Crystal  Space group  Case  Theory  Remark  Mean phonon-defect scattering rate (2 THz) [ns⁻¹]  Mean phonon-defect scattering rate (3 THz) [ns⁻¹]  Mean phonon-defect scattering rate (4 THz) [ns⁻¹]  Mean phonon-defect scattering rate (6 THz) [ns⁻¹]  Mean phonon-defect scattering rate (8 THz) [ns⁻¹]  Mean phonon-defect scattering rate (12 THz) [ns⁻¹]
3C-silicon carbide  F4̄3m, no. 216  cobalt interstitial defect, charge +1, 2 unpaired electrons, no free-carrier scattering, 1e20 defects/cm³  r2SCAN + T-matrix and Boltzmann transport  this method missed its lab check on dopants that give free carriers; the defect's scattering is probably a little low; leaves out scattering by the defect's spin or reorientation  0.64  7.4  230  140  76  96